{"compound": "amorphous ternary oxide containing indium and gallium in a mole ratio of 1 to 5", "system": "Ga atom (neighbours O at 1.76, 1.82, 1.85 and 1.88 Å; nearest metal Ga at 3.05 Å; 2.88 Å from the defect) at an O vacancy (charge +2; the missing O was bonded to 2 Ga; nearest metals Ga at 2.7 Å, Ga at 2.7 Å, Ga at 2.9 Å, Ga at 2.9 Å and Ga at 3.4 Å)", "method": "HSE06 ΔSCF on r2SCAN geometries", "remark": "not checked against measurements; a learned potential made the glass; includes a lasting rearrangement of the glass; without the cell's charged background, about 0.2 eV higher per unit of positive charge", "core-electron binding energy shift ΔCEBE of Ga 2p from the Ga mean in the defect-free film [eV]": -0.46}
{"compound": "amorphous ternary oxide containing gallium and zinc in a mole ratio of 5 to 1", "system": "Ga atom (with a share of the trapped electrons; neighbours O at 1.87, 1.97 and 2.02 Å; nearest metal Ga at 2.54 Å; 1.78 Å from the defect) at an O vacancy holding one H (charge -1; as H on metal; the missing O was bonded to 2 Ga and 1 Zn; nearest metals Ga at 1.4 Å, Ga at 1.8 Å, Zn at 2.8 Å, Ga at 3.2 Å and Ga at 3.3 Å)", "method": "LAK ΔSCF on r2SCAN geometries", "remark": "not checked against measurements; a learned potential made the glass; metals trap two of the electrons; without the cell's charged background, about 0.2 eV higher per unit of positive charge", "core-electron binding energy shift ΔCEBE of Ga 2p from the Ga mean in the defect-free film [eV]": -0.44}
{"compound": "beta-gallium oxide", "space_group": "C2/m", "system": "Zn–S complex (ZnGa–SO), charge -1, on the O site with 3 Ga at 1.84 to 1.94 Å and the Ga site with 4 O at 1.84 to 1.87 Å, atom: Ga with 5 O at 1.94 to 2.13 Å and 1 S at 2.25 Å, 2.3 Å from the defect", "method": "HSE06 ΔSCF on r2SCAN geometries", "remark": "such values missed their lab check, which had only other elements", "Ga 2p XPS chemical shift vs. the equivalent site in the defect-free crystal [eV]": -0.39, "Ga 2p binding energy minus its site-averaged value in the defect-free lattice [eV]": -0.44}
{"compound": "amorphous ternary oxide containing gallium and zinc in a mole ratio of 2 to 1", "system": "Ga atom (with a share of the trapped electrons; neighbours O at 1.81, 1.96 and 1.99 Å; nearest metal Ga at 2.59 Å; 1.46 Å from the defect) at an O vacancy with one H 2.8 Å away (charge -1; as H on metal; the missing O was bonded to 2 Ga and 1 Zn; the metals nearest to the vacant site are Ga at 1.5 Å, Ga at 1.5 Å, Zn at 2.6 Å, Ga at 3.5 Å and Zn at 3.5 Å)", "method": "r2SCAN ΔSCF", "remark": "not checked against measurements; a learned potential made the glass; metals trap two of the electrons; without the cell's charged background, about 0.2 eV higher per unit of positive charge", "core-electron binding energy shift ΔCEBE of Ga 2p from the Ga mean in the defect-free film [eV]": -0.53}